{"formula": "Be1 Pd1 Se2", "sg": "P42/mmc", "xc": "r2SCAN, with the LDA for the positron", "positron lifetime in the defect-free lattice [ps]": 201}
{"formula": "B4 Ga2 Mg1 O12 Si1", "sg": "R-3", "case": "neutral oxygen vacancy, in the oxygen-rich limit", "xc": "r2SCAN", "ΔE_f [eV]": 5.26}
{"formula": "Tl3ScIn2Se6", "sg": "I4/mcm", "xc": "r2SCAN+rVV10", "elastic shear modulus [GPa]": 14, "E [GPa]": 36}
{"formula": "orthorhombic CaHfO3", "case": "oxygen vacancy", "xc": "the study of a defect in DD-RSH-CAM (with r2SCAN's lattice and size correction)", "DD-RSH-CAM depth of the anion-vacancy donor level below the CBM [eV]": 2.18, "DD-RSH-CAM energy separation between the deepest defect level and the nearer of the VBM and CBM [eV]": 3.13}